DFT results

bare β-Si$_{3}$N$_{4}$(10-10) after 2 N → 3 O substitution at 3.0 nm⁻², recoil ejection of SiO from the surface, kick along the outward surface normal applied to SiO as a unit, bridging ligands included, 2 Si-N, 1 Si-O and 1 O-Si surface bonds, Si 0.88 Å beneath the topmost atom, 1.32 nm² supercell, T = 0 K
functional: r2SCAN
⟨d(Si-N)⟩ to the surface before the kick: 1.79 Å
Si–O internuclear separation for the bond holding it to the surface before the recoil is applied: 1.68 Å
O–Si internuclear separation for the bond holding it to the surface before the recoil is applied: 1.71 Å
pre-kick Si-O bond length in the group: 1.67 Å
net charge of the group from Bader analysis before the impulse: 1.50 e
pre-kick Bader charge of the kicked Si: 3.09 e